Simulation summary

A Si dangling bond (backed by three Si, a centre of the Pb family) near the interface of SiO2 on Si(001) under 1.5% biaxial tension (0.9 Å into the Si from interface 1) was studied in TASK (remark: one site in one model; shallow levels aren't counted), where its stable charge with the Fermi level at the VBM of Si equals 0.00 e and its stable charge with the Fermi level at the CBM of Si equals -1 e.

Within HISS, interstitial H near the interface of HfO2/SiO2 on Si(110) (2.7 Å into the amorphous SiO2 from interface 3, the second interface of SiO2 with HfO2, bonded to 1 O at charge +1, bonded to 1 Hf at charge -1) (remark: one site in one model; shallow levels aren't counted; its depth differs with its charge) is found to have a stable charge with the Fermi level at the VBM of Si of 1 e and a stable charge with the Fermi level at the CBM of Si of -1 e.